| Formula | System | Method | Remark | Result |
|---|---|---|---|---|
| densified glassy SiO$_{2}$ | reaction Si-O + HF → Si-F + H-O of one molecule with one Si-O bond, scissile bond of 1.64 Å chosen to give a low-energy product, attacked Si center 4-fold coordinated by O, departing O 2-fold by Si with a bond angle of 123° | r²SCAN+rVV10 | the glass is a bond-switching model | zero-point contribution to the precursor-state energy (referenced to the gas-phase molecule and pristine glass) 0.09 eV; zero-point vibrational energy correction to the reaction energy (isolated molecule and bare glass as reactants) 0.11 eV |
| Si$_{30}$C$_{10}$O$_{55}$H$_{30}$ supercell representing OSG (SiCOH) with 1 terminal methyl per 3 Si | reaction Si-O + H2 → Si-H + H-O of one molecule with one Si-O bond, one typical bond, r = 1.61 Å, θ(Si–O–Si) = 132°, nearest neighbors of attacked Si: 4 O, of leaving O: 2 Si | r²SCAN+rVV10 | the glass is a bond-switching model | zero-point contribution to the precursor-state energy (referenced to the gas-phase molecule and pristine glass) 0.04 eV; zero-point vibrational energy (ZPVE) correction to the saddle-point energy relative to the free molecule and the gas-free glass 0.14 eV; zero-point vibrational energy correction to the reaction energy (isolated molecule and bare glass as reactants) 0.26 eV |
| porous low-k organosilicate glass (SiCOH) with two methyl groups per three Si atoms (simulated as Si$_{27}$C$_{18}$O$_{45}$H$_{54}$) | reaction Si-O + NH3 → Si-NH2 + H-O of one molecule with one Si-O bond, one typical bond, r = 1.63 Å, θ(Si–O–Si) = 137°, nearest neighbors of attacked Si: 4 O, of leaving O: 2 Si | r²SCAN+rVV10 | the glass is a bond-switching model | zero-point contribution to the precursor-state energy (referenced to the gas-phase molecule and pristine glass) 0.11 eV; zero-point vibrational energy correction to the reaction energy (isolated molecule and bare glass as reactants) 0.08 eV |
| a-SiCN:H (39 at.% H, Si$_{36}$N$_{22}$C$_{28}$H$_{54}$) | reaction Si-N + NH3 → Si-NH2 + H-N of one molecule with one Si-N bond, single representative site, d(Si–N) = 1.77 Å, attacked Si coordination: 1 N + 3 C, leaving N coordination: 3 Si, ∠Si–N–Si = 113° and 119° to the breaking bond | r²SCAN+rVV10 | the glass is a bond-switching model | zero-point contribution to the precursor-state energy (referenced to the gas-phase molecule and pristine glass) 0.04 eV; zero-point vibrational energy correction to the reaction energy (isolated molecule and bare glass as reactants) 0.06 eV |
| silicon-rich hydrogenated amorphous silicon nitride (SiN:H) with 13% H (modelled as Si52N56H16) | reaction Si-N + HF → Si-F + H-N of one molecule with one Si-N bond, at one 1.78 Å bond picked for a low transition state, with the attacked Si bonded to 3 N and 1 Si, and the leaving N to 3 Si at angles of 103° and 113° to the bond | r²SCAN+rVV10 | the glass is a bond-switching model | zero-point contribution to the precursor-state energy (referenced to the gas-phase molecule and pristine glass) 0.07 eV |
| phosphosilicate glass with one P to eight Si (modelled as Si32P4O74) | reaction P-O + HCl → P-Cl + H-O of one molecule with one P-O bond, at one 1.58 Å bond picked for a low product, with the attacked P bonded to 4 O, and the leaving O to 1 P and 1 Si at an angle of 143° to the bond | r²SCAN+rVV10 | the glass is a bond-switching model | zero-point contribution to the precursor-state energy (referenced to the gas-phase molecule and pristine glass) 0.06 eV; zero-point vibrational energy correction to the reaction energy (isolated molecule and bare glass as reactants) 0.14 eV |
| hydrogenated amorphous SiC with 42 atomic percent hydrogen (simulated as Si$_{40}$C$_{44}$H$_{60}$) | reaction Si-H + HCl → Si-Cl + H2 of one molecule with one Si-H bond, one typical site, r(Si–H) = 1.51 Å, CN of attacked Si = 1 H + 3 C, CN of leaving H = 1 Si | r²SCAN+rVV10 | the glass is a bond-switching model | zero-point contribution to the precursor-state energy (referenced to the gas-phase molecule and pristine glass) 0.04 eV; zero-point vibrational energy (ZPVE) correction to the saddle-point energy relative to the free molecule and the gas-free glass 0.04 eV; ZPE correction to the reaction energy (relative to the free gas and the empty glass, by-product removed to the gas phase) -0.10 eV |
| a-SiN:H ([H] = 20 at.%, cell composition Si$_{44}$N$_{62}$H$_{26}$) | reaction Si-H + H2 → Si-H + H2 of one molecule with one Si-H bond, single site chosen for low TS energy, bond length: 1.49 Å, attacked Si coordination: 1 H + 3 N, leaving H coordination: 1 Si | r²SCAN+rVV10 | the glass is a bond-switching model | zero-point contribution to the precursor-state energy (referenced to the gas-phase molecule and pristine glass) 0.11 eV |
| a-SiOC (9 at.% C, H-free, Si$_{42}$C$_{10}$O$_{64}$ supercell) | reaction Si-O + H2O → Si-OH + H-O of one molecule with one Si-O bond, one typical bond, r = 1.61 Å, θ(Si–O–Si) = 129°, nearest neighbors of attacked Si: 4 O, of leaving O: 2 Si | r²SCAN+rVV10 | the glass is a bond-switching model | zero-point contribution to the precursor-state energy (referenced to the gas-phase molecule and pristine glass) 0.06 eV |
| H-containing amorphous SiBCN (8 at.% H, simulated as Si$_{28}$B$_{24}$N$_{54}$C$_{8}$H$_{10}$) | reaction B-C + H2O → B-OH + H-C of one molecule with one B-C bond, for cleavage of one typical 1.61 Å bond between the attacked B center with 2 N and 1 C ligands and a leaving C shared by 1 B and 3 Si at 102, 110 and 132 degrees to that bond | r²SCAN+rVV10 | the glass is a bond-switching model; this glass's gap and easiest reactions may be those of defects | zero-point contribution to the precursor-state energy (referenced to the gas-phase molecule and pristine glass) 0.08 eV; zero-point vibrational energy correction to the reaction energy (isolated molecule and bare glass as reactants) 0.15 eV |
| amorphous Nb2O5 | reaction Nb-O + H2O → Nb-OH + H-O of one molecule with one Nb-O bond, at one 1.86 Å bond picked for a low transition state and for a low product, with the attacked Nb bonded to 5 O, and the leaving O to 2 Nb at an angle of 110° to the bond | r²SCAN+rVV10 | a learned potential made the glass; other bonds change too; counted from a lower form of the glass | zero-point contribution to the precursor-state energy (referenced to the gas-phase molecule and pristine glass) 0.10 eV |
| Ta$_{2}$O$_{5}$ with an amorphous structure | reaction Ta-O + H2O → Ta-OH + H-O of one molecule with one Ta-O bond, one typical bond, r = 1.81 Å, θ(Ta–O–Ta) = 141°, nearest neighbors of attacked Ta: 5 O, of leaving O: 2 Ta | r²SCAN+rVV10 | a learned potential made the glass; other bonds change too | zero-point contribution to the precursor-state energy (referenced to the gas-phase molecule and pristine glass) 0.14 eV |
| a-Si:H with 10 at.% H (H$_{12}$Si$_{108}$ model) | reaction Si-Si + HF → Si-F + H-Si of one molecule with one Si-Si bond, attack on Si with 4 Si neighbours at one 2.49 Å bond chosen for a low-lying transition state, the departing Si having 4 Si neighbours at 82°, 111° and 132° to the bond | r²SCAN+rVV10 | a learned potential made the glass; some cells of the glass have a lower form | zero-point contribution to the precursor-state energy (referenced to the gas-phase molecule and pristine glass) 0.03 eV; zero-point vibrational energy correction to the reaction energy (isolated molecule and bare glass as reactants) 0.02 eV |
| organosilicate glass (SiCOH) with CH3/Si = 1 (Si$_{22}$C$_{22}$O$_{33}$H$_{66}$ model) | reaction Si-O + H2 → Si-H + H-O of one molecule with one Si-O bond, one bond selected for low E$_{TS}$, r = 1.64 Å, θ(Si–O–Si) = 137°, nearest neighbors of attacked Si: 2 O and 2 C, of leaving O: 2 Si | r²SCAN+rVV10 | the glass is a bond-switching model | zero-point contribution to the precursor-state energy (referenced to the gas-phase molecule and pristine glass) 0.07 eV; zero-point vibrational energy (ZPVE) correction to the saddle-point energy relative to the free molecule and the gas-free glass 0.11 eV; zero-point vibrational energy correction to the reaction energy (isolated molecule and bare glass as reactants) 0.24 eV |
| amorphous SiO_x (x = 1.5) in a supercell of composition Si$_{44}$O$_{66}$ | reaction Si-Si + H2O → Si-OH + H-Si of one molecule with one Si-Si bond, at one 2.41 Å bond picked for a low transition state, with the attacked Si bonded to 2 O and 2 Si, and the leaving Si to 4 Si at angles of 97°, 118° and 121° to the bond | r²SCAN+rVV10 | the glass is a bond-switching model | zero-point contribution to the precursor-state energy (referenced to the gas-phase molecule and pristine glass) 0.11 eV; zero-point vibrational energy (ZPVE) correction to the saddle-point energy relative to the free molecule and the gas-free glass -0.03 eV; zero-point vibrational energy correction to the reaction energy (isolated molecule and bare glass as reactants) 0.04 eV |
| H-containing amorphous SiOCN (11 at.% H, simulated as Si$_{40}$O$_{40}$N$_{18}$C$_{10}$H$_{14}$) | reaction Si-N + HCl → Si-Cl + H-N of one molecule with one Si-N bond, one site selected as typical, initial bond length 1.72 Å, attacked Si linked to 2 O and 2 N, leaving-group N to 3 Si at 122° and 127° to the bond being broken | r²SCAN+rVV10 | the glass is a bond-switching model | zero-point contribution to the precursor-state energy (referenced to the gas-phase molecule and pristine glass) 0.07 eV |
| HfO$_{2}$ with an amorphous structure | reaction Hf-O + H2O → Hf-OH + H-O of one molecule with one Hf-O bond, at a typical 2.48 Å bond making Hf–O–Hf angles of 96° and 138°, target Hf bonded to 7 O, leaving O to 3 Hf | r²SCAN+rVV10 | a learned potential made the glass; other bonds change too; includes a lasting rearrangement of the glass | zero-point contribution to the precursor-state energy (referenced to the gas-phase molecule and pristine glass) 0.12 eV; zero-point vibrational energy (ZPVE) correction to the saddle-point energy relative to the free molecule and the gas-free glass 0.04 eV |
| Si$_{2}$N$_{2}$O with an amorphous structure | reaction Si-N + H2O → Si-OH + H-N of one molecule with one Si-N bond, at a typical 1.75 Å bond making Si–N–Si angles of 90° and 151°, target Si bonded to 4 N, leaving N to 3 Si | r²SCAN+rVV10 | a learned potential made the glass; other bonds change too | zero-point contribution to the precursor-state energy (referenced to the gas-phase molecule and pristine glass) 0.15 eV |
| MgSiO$_{3}$ with an amorphous structure | reaction Si-O + H2O → Si-OH + H-O of one molecule with one Si-O bond, at one 1.6 Å bond chosen for a low-energy saddle point, where the Si under attack has 4 O neighbours and the leaving O has 1 Si and 3 Mg, its other bonds lying at 116°, 118° and 139° to this one | r²SCAN+rVV10 | a learned potential made the glass; other bonds change too; counted from a lower form of the glass | zero-point contribution to the precursor-state energy (referenced to the gas-phase molecule and pristine glass) 0.12 eV |
| Al$_{2}$SiO$_{5}$ with an amorphous structure | reaction Si-O + NH3 → Si-NH2 + H-O of one molecule with one Si-O bond, one site chosen for a low-lying TS, bond length 1.61 Å, attacked Si neighbors: 4 O, leaving O neighbors: 1 Si + 1 Al, Si–O–Al angle: 122° | r²SCAN+rVV10 | a learned potential made the glass; other bonds change too | zero-point contribution to the precursor-state energy (referenced to the gas-phase molecule and pristine glass) 0.16 eV |
| HfAl$_{2}$O$_{5}$ with an amorphous structure | reaction Al-O + NH3 → Al-NH2 + H-O of one molecule with one Al-O bond, at a typical 1.82 Å bond making Al–O–Al angles of 98° and 132°, target Al bonded to 5 O, leaving O to 3 Al | r²SCAN+rVV10 | a learned potential made the glass; other bonds change too | zero-point contribution to the precursor-state energy (referenced to the gas-phase molecule and pristine glass) 0.20 eV |
| fluorosilicate glass (SiOF) with 7% F (modelled as Si36F8O68) | reaction Si-F + NH3 → Si-NH2 + HF of one molecule with one Si-F bond, at one 1.58 Å bond picked as typical, with the attacked Si bonded to F at 1.58, O at 1.60, O at 1.61 and O at 1.61 Å, and the leaving F to 1 Si | r²SCAN+rVV10 | the glass is a bond-switching model | zero-point contribution to the precursor-state energy (referenced to the gas-phase molecule and pristine glass) 0.07 eV; zero-point vibrational energy (ZPVE) correction to the saddle-point energy relative to the free molecule and the gas-free glass 0.01 eV; ZPE correction to the reaction energy (relative to the free gas and the empty glass, by-product removed to the gas phase) -0.05 eV |
| ZrO$_{2}$ with an amorphous structure | reaction Zr-O + H2O → Zr-OH + H-O of one molecule with one Zr-O bond, at a typical 2.05 Å bond making Zr–O–Zr angles of 99° and 125°, target Zr bonded to 6 O, leaving O to 3 Zr | r²SCAN+rVV10 | a learned potential made the glass; other bonds change too | zero-point contribution to the precursor-state energy (referenced to the gas-phase molecule and pristine glass) 0.10 eV |
| Hf$_{2}$Si$_{2}$O$_{5}$N$_{2}$ with an amorphous structure | reaction Si-N + NH3 → Si-NH2 + H-N of one molecule with one Si-N bond, one site selected as typical, initial bond length 1.72 Å, attacked Si linked to 2 O and 2 N, leaving-group N to 3 Si at 109° and 128° to the bond being broken | r²SCAN+rVV10 | a learned potential made the glass | zero-point contribution to the precursor-state energy (referenced to the gas-phase molecule and pristine glass) 0.17 eV |